| formula | symmetry | theory | V/N [Å^3/atom] |
|---|---|---|---|
| CNTi₂ | P3̄m1, no. 164 | r2SCAN meta-GGA | 9.8 |